DFT results

SevenNet-l3i5 (machine-learned potential) gives Al7P3As4 (space group C2, No. 5) a minimum optical phonon frequency ω_min at the Γ point (imaginary modes negative) of 91.92 cm^-1.
PET-MAD-S 1.6 (machine-learned potential) gives SnMgGe2N4 (space group Cm) a minimum optical phonon frequency ω_min at the Γ point (imaginary modes negative) of -107.4 cm^-1.
PBE gives WNi2Al (space group Fm-3m, No. 225) (lattice fixed to that of TiNi2Al) a minimum optical phonon frequency ω_min at the Γ point (imaginary modes negative) of 149.2 cm^-1.
MACE-MPA-0+D3(BJ) (machine-learned potential) predicts that TlGaS2 (space group P3m1) has a minimum optical phonon frequency ω_min at the Γ point (imaginary modes negative) of 17.50 cm^-1.
SevenNet-0 (machine-learned potential) predicts that KBiO3 (space group R-3c) has a minimum optical phonon frequency ω_min at the Γ point (imaginary modes negative) of -59.55 cm^-1.
PBEsol gives a 2D form of P (-0.8% uniaxial strain along the shortest lattice vector) a minimum optical phonon frequency ω_min at the Γ point (imaginary modes negative) of 115.1 cm^-1.
SevenNet-l3i5 (machine-learned potential) predicts that GdAgOSe (space group I4_1md, No. 109) has a minimum optical phonon frequency ω_min at the Γ point (imaginary modes negative) of -178.2 cm^-1.
PBEsol predicts that SnSiO4 (space group Cmmm) (-4.5% biaxial strain in the (100) plane) has a minimum optical phonon frequency ω_min at the Γ point (imaginary modes negative) of 95.28 cm^-1.
PET-OMAD-S (machine-learned potential) gives ZrMo3N4 (space group P-3m1, No. 164) a minimum optical phonon frequency ω_min at the Γ point (imaginary modes negative) of 125.0 cm^-1.
RPBE predicts that SrIr2 (space group Fd-3m, No. 227) has a minimum optical phonon frequency ω_min at the Γ point (imaginary modes negative) of -58.71 cm^-1.
In the lab, Mg2SiO4 (orthorhombic, Pnma) at ambient pressure shows a refractive index of 1.65 (at 589 nm). PBEsol predicts that forsterite (Mg2SiO4) (space group Pnma, No. 62) (external pressure of 1.5 GPa) has a minimum optical phonon frequency ω_min at the Γ point (imaginary modes negative) of 100.9 cm^-1, an average high-frequency dielectric constant of 2.871 and a direction-averaged n(0) of 1.694.
vdW-DF-C09 predicts that CdCl2-type CoCl2 (space group R-3m) (+0.8% uniaxial strain along [11-20]) has a minimum optical phonon frequency ω_min at the Γ point (imaginary modes negative) of 164.9 cm^-1.
PBEsol gives Zr2PtAg (space group P4/mmm, No. 123) a minimum optical phonon frequency ω_min at the Γ point (imaginary modes negative) of 63.93 cm^-1.
PET-OMAD-S (machine-learned potential) gives TlAlBi2 (space group P4/mmm, No. 123) a minimum optical phonon frequency ω_min at the Γ point (imaginary modes negative) of -29.59 cm^-1.
SevenNet-l3i5 (machine-learned potential) gives Sc3InAl2N6 (space group Cm, No. 8) a minimum optical phonon frequency ω_min at the Γ point (imaginary modes negative) of 99.56 cm^-1.
PET-MAD-S 1.6 (machine-learned potential) gives Hf3Si4N7 (space group Immm, No. 71) a minimum optical phonon frequency ω_min at the Γ point (imaginary modes negative) of -581.9 cm^-1.
PBE+D3(BJ) gives CuPt-ordered In2PAs (space group R3m) a minimum optical phonon frequency ω_min at the Γ point (imaginary modes negative) of 42.90 cm^-1.
PET-OMat-S (machine-learned potential) gives Sr2ZrMnO6 (space group P4/mmm, No. 123) (remark: not the ground state) a minimum optical phonon frequency ω_min at the Γ point (imaginary modes negative) of 45.16 cm^-1.
PBEsol predicts that InGaAl2O6 (space group R3) (at 2.5 GPa) has a minimum optical phonon frequency ω_min at the Γ point (imaginary modes negative) of 160.3 cm^-1, an average high-frequency dielectric constant of 3.926, a direction-averaged n(0) of 1.981 and a ne − no of -0.008.
PBEsol gives In2NP (space group Pmn21) a minimum optical phonon frequency ω_min at the Γ point (imaginary modes negative) of 41.87 cm^-1.
PET-OMat-S (machine-learned potential) predicts that Sn2CGe (space group R3m, No. 160) has a minimum optical phonon frequency ω_min at the Γ point (imaginary modes negative) of 30.60 cm^-1.
PBEsol predicts that ordered NaCl0.8Br0.2 (space group R-3m, No. 166) (biaxially strained by -2.25% in the (0001) plane) has a minimum optical phonon frequency ω_min at the Γ point (imaginary modes negative) of 50.15 cm^-1, an average high-frequency dielectric constant of 2.678, a direction-averaged n(0) of 1.637 and a ne − no of -0.004.
When SiO2 (amorphous) at ambient pressure is measured, the electronic permittivity is 2.25. PBE gives stishovite (SiO2) (space group P4_2/mnm, No. 136) (external pressure of 3 GPa) a minimum optical phonon frequency ω_min at the Γ point (imaginary modes negative) of 219.4 cm^-1 and an average high-frequency dielectric constant of 3.453.
SevenNet-l3i5 (machine-learned potential) predicts that Co2Si (space group Fm-3m, No. 225) has a minimum optical phonon frequency ω_min at the Γ point (imaginary modes negative) of 266.0 cm^-1.